First-principles data

TASK predicts that Al$_2$Ga$_2$P$_3$As (Cm, no. 8) (ε = +1.5% along [001], all other strain components zero) has a computed lowest direct band-gap energy E$_{dir}$ of 2.091 eV.

HSE06@PBE gives NaLiTa2O6 (R3) a computed lowest direct band-gap energy E$_{dir}$ of 5.192 eV.